Simulation summary

Calculations on MgSn$_2$Zn$_2$O$_5$ [#160] with GGA-PBEsol yield a lowest optical phonon at the zone centre (negative if imaginary) of -40.13 cm⁻¹.